Calculated properties

Sb2SSeTe (R3m) was studied in MACE-MPA-0+D3(BJ) (machine-learned potential) (remark: without LO-TO splitting), where its highest zone-center phonon equals 236 cm-1.
Pb6S5Se (C2/m) was studied in PET-OMat-S (machine-learned potential) (remark: without LO-TO splitting), where its highest zone-center phonon equals 213 cm-1.
Within EAM (force field), PtAu2Cu9 (P-3m1) (remark: without LO-TO splitting) is found to have a highest zone-center phonon of 243 cm-1.
Hf3C2N (C2/m) was studied in GGA-PBEsol (remark: without LO-TO splitting), where its highest zone-center phonon equals 697 cm-1.
VCoCu (I4mm) was studied in MACE-MPA-0 (machine-learned potential) (remark: without LO-TO splitting), where its highest zone-center phonon equals 252 cm-1.
ZrPtS2Se2 (Pm) was studied in PET-MAD-S 1.6+D3(BJ) (machine-learned potential) (remark: without LO-TO splitting), where its highest zone-center phonon equals 351 cm-1.
Ti2HfCN2 (Immm) was studied in GGA-PBEsol (remark: without LO-TO splitting), where its highest zone-center phonon equals 703 cm-1.
Within PET-MAD-S 1.6+D3(BJ) (machine-learned potential), ordered Sb2S1.5Te1.5 (C2/m) (remark: without LO-TO splitting) is found to have a highest zone-center phonon of 245 cm-1.
VWSi4 (Cmmm) was studied in PET-OMAD-S (machine-learned potential) (remark: without LO-TO splitting), where its highest zone-center phonon equals 422 cm-1.
Within GGA-PBE, ordered Ga0.2Al0.8As0.2Sb0.8 (P1) (remark: doubtful: it relaxed to a cell whose proportions differ from the given one's by over 8%; without LO-TO splitting) is found to have a highest zone-center phonon of 327 cm-1.
Within GGA-PBE, HfZr2N3 (I4/mmm) (remark: without LO-TO splitting) is found to have a highest zone-center phonon of 496 cm-1.
CdZnAsI (R3m) was studied in GGA-PBEsol (remark: without LO-TO splitting), where its highest zone-center phonon equals 254 cm-1.